| crystal | case | method | remark | harmonic O–H stretch wavenumber [cm⁻¹] | O–H distance [Å] | QTAIM charge of H [e] |
|---|---|---|---|---|---|---|
| hydrogen interstitial defect in a-Sn-Zn-O, Sn/Zn = 1/1 | hydroxyl on Zn and Sn (O–metal distances 1.94 and 2.13 Å in that order), charge +1, closest O to H outside the hydroxyl at 1.85 Å | r2SCAN | a learned potential made the glass; this method's wavenumbers just missed their lab check | 3376 | 0.983 | 0.61 |
| interstitial H in amorphous In-Ga-Sn-Zn oxide (In:Ga:Sn:Zn = 2:1:1:2) | charge state -1, H forms a hydroxyl on an O with two Zn neighbours (2.02, 2.06 Å) and one In (2.23 Å), nearest other O 2.06 Å from H | r2SCAN | a learned potential made the glass; this method's wavenumbers just missed their lab check | 3614 | 0.973 | 0.59 |
| H_i in a-SnO2 | q = +1, H attached to an O that binds Sn at 2.00 Å and 2.06 Å, with the second-nearest O 1.49 Å from H | r2SCAN | a learned potential made the glass; this method's wavenumbers just missed their lab check | 2316 | 1.040 | 0.65 |
| hydrogen interstitial defect in a-In-Ga-O, In/Ga = 2/1 | hydroxyl on Ga and In (O–metal distances 1.90 and 2.08 Å in that order), charge +1, closest O to H outside the hydroxyl at 1.86 Å | r2SCAN | a learned potential made the glass; this method's wavenumbers just missed their lab check | 3303 | 0.987 | 0.63 |